DFT results

crystal	symmetry	case	functional	remark	result
MgZn	P63/mmc	+2.4% uniaxial strain along [0001]	DFT-PBE	-	density of states within about 0.4 eV of the Fermi energy 0.339 states/eV per atom; longitudinal stress in uniaxial tension (+) or compression (−) 1.112 GPa
L10 PdAu	-	-	DFT-r2SCAN	doubtful: the average over energy may be far from the value at the Fermi level itself, and can even change the other way	density of states within about 0.4 eV of the Fermi energy 0.635 states/eV per atom